{"compound": "three-coordinate oxygen vacancy neighboring tantalum and scandium in HfO2 at a relative chemical potential Δμ(O) of −4 eV", "method": "VASP (PBEsol, Makov-Payne)", "thermal trap depth of the first electron [eV]": 1.37, "first-electron relaxation energy [eV]": 1.12, "optical depth of the first trapped electron [eV]": 2.48, "effective correlation energy U [eV]": 0.192, "E_bind [eV]": 0.574}